Computed values

PBEsol + SOC + Landauer transport run on Σ17 (410)[001] symmetric tilt grain boundary in bcc W (remark: the same calculation in r2SCAN missed its lab check) finished: resistance-area product = 1.22 fΩ m², average electron reflection coefficient = 49.8 %, Landauer G/A = 0.4076 ×10¹⁵ S/m²
LAK + Landauer transport run on the asymmetric 43.2° grain boundary (5 -8 4)/(-10 -2 1) (Σ35) in L12 Ni3Si (remark: the same calculation in r2SCAN missed its lab check on pure metals' clean boundaries; may depend on the cell's size; a form of nearly equal energy has another resistance; without spin, though a magnetic state lies lower) finished: resistance-area product = 7.89 fΩ m², mean reflection coefficient for electrons arriving from the (5 -8 4) grain = 73.5 %, mean reflection coefficient for electrons arriving from the (-10 -2 1) grain = 71.7 %, Landauer G/A = 0.09205 ×10¹⁵ S/m²
LDA + Landauer transport run on B20 CoSi(001)/B20 CoSi(001) interface with 15.6 × 10¹⁴ O atoms/cm², listed from the bottom up, close-packed rows parallel (remark: the same calculation in r2SCAN missed its lab check on sharp joins of pure metals; an idealized interface; sensitive to the cell, as the crystal has few channels; may not be converged; its magnetic state is unsure; a lower structure may exist) finished: resistance-area product = 100 fΩ m², average electron reflection coefficient = 88.7 %, Landauer G/A = 0.008845 ×10¹⁵ S/m²
r²SCAN + Landauer transport run on the fcc Cu(111) / 7 atomic planes of Ti-terminated rock-salt TiN(111) / fcc Cu(111) junction, listed from the bottom up, matched at 13:9:13 surface cells, strained by up to 1%, each crystal's close-packed rows turned from the last one's by 14° then 14°, the two leads aligned (remark: this method missed its lab check on sharp joins of pure metals; an idealized interface) finished: resistance-area product = 3.88 fΩ m², average electron reflection coefficient = 81.2 %, Landauer G/A = 0.2093 ×10¹⁵ S/m²